crystal  symmetry  case  theory  remark  result
Ca3In12Sn  P4/mmm  Pb substituting for In (site 3 of 5), 1 in 24  r²SCAN  -  substitution energy 0.02 eV
HfTa2WC4  Cm  -  PBEsol  -  volume 11.0 Å³/atom
Ba4IrRh3Sb4F4  I-42m  -  r²SCAN  -  density 7.328 g/cm³; mean distance to the nearest neighbour 2.626 Å; lattice constant a 6.250 Å; lattice constant c 18.72 Å; mean distance from Rh to its 4 nearest neighbours 2.602 Å; mean distance from Ir to its 4 nearest neighbours 2.612 Å
LuTlPo₂  #166  (112̄0) face, 4.4 Å film  r²SCAN  -  electron affinity 3.35 eV
Hf2Co3Al  P63/mmc  -  SevenNet-l3i5 (machine-learned potential)  -  volume 14.2 Å³/atom
Mg₄STe₃  #31  substitutional Ga impurity at the Mg site (site 3 of 3), 1 in 16  LDA  doubtful: the moment doesn't fit the electron count, so bands are partly filled on this k-mesh  net spin moment of the cell 0.876 μB; largest spin moment on one atom 0.171 μB
Mg₂Ag₃In  #164  (112̄0) face, 4.7 Å film  PBEsol  doubtful  density of states within about 0.2 eV of the Fermi level 0.351 states/eV per atom
CuHgSI  Pna21  (100) surface, 10.6 Å film  HSE06  -  electron affinity 3.73 eV
Tl2PdFBr3  Amm2  -  r2SCAN+rVV10  -  calculated widest gap near the Fermi level 1.110 eV; calculated gap between filled and empty levels 0.793 eV
ScTeSe₄  #12  2D form, 2 layers  rVV10  -  cleavage energy 0.43 J/m2
Co6AlSi  P4/mmm  neutral Co vacancy (next to 4 Al and 8 Co), 32-atom cell  PBEsol  -  density of states within about 0.4 eV of the Fermi level 1.273 states/eV per atom; spin polarisation near the Fermi level -52.75 %; net spin moment of the cell 24.5 μB; largest spin moment on one atom 1.550 μB
In₅AlN₅As  #156  -  TASK  -  calculated gap between filled and empty levels 0.000 eV